formula & space group & case & functional & remark & ionization potential (IP) [eV] \\
\hline
Ba$_6$Bi$_2$Te$_3$O$_{18}$(001) surface & Immm & top layer 2 O, then BiTeO$_2$, from the bulk band edges & r²SCAN & - & 6.13 \\
M'-LuTaO4 & P2/c & (10-1) surface, ending in O over LuTaO2, from the bulk band edges & r²SCAN & - & 7.48 \\
FeAlF$_5$(011) surface & Immm & top layer F, then Fe, from the bulk band edges & HSE & - & 5.91 \\
Hg$_2$ZnS$_3$(100) surface & Cmc2$_1$ & top layer HgS, then ZnS, from the bulk band edges & HSE & - & 6.26 \\
Li2O2 & C2/m & (110) surface, ending in Li over O, from the bulk band edges & r²SCAN & - & 4.48 \\
CuCrSnS4 & Imma & (110) surface, ending in half a plane of Cu over S, from the bulk band edges & r²SCAN & - & 5.53 \\
Cs$_3$NpO$_2$Cl$_4$(11-1) surface & C2/c & top layer Cs$_2$Cl, then 2 Cl, from the bulk band edges & r2SCAN+rVV10 & - & 4.42 \\
MnHfSb$_2$O$_8$(010) surface & Cmmm & top layer 2 O, then MnHfSb$_2$O$_4$, from the bulk band edges & r2SCAN+U & - & 6.44 \\
Cu$_2$CdSiS$_4$(103) surface & I-42m & top layer S, then Si, from the bulk band edges & HSE & - & 6.09 \\
lithium dysprosium tetraphosphate(20-1) surface & C2/c & top layer O, then O and P, from the bulk band edges & HSE & 4f levels left out & 11.12 \\
Cu$_2$Al$_2$Te$_3$S(110) surface & C2 & top layer Cu, then Te, from the bulk band edges & HSE & - & 5.42 \\
barium nickel tantalate(0001) surface & P-3m1 & top layer a half layer of Ni, then Ba, from the bulk band edges & HSE & - & 5.28 \\